Computed values

[RPBE] C at the Σ3 (111)[1-10] symmetric tilt grain boundary in fcc Rh, one solute atom per 0.75 nm² (remark: the same calculation in r2SCAN missed its lab check): segregation energy at the most stable site, relative to an interstitial site in bulk Rh (negative = favorable segregation) = 0.00 eV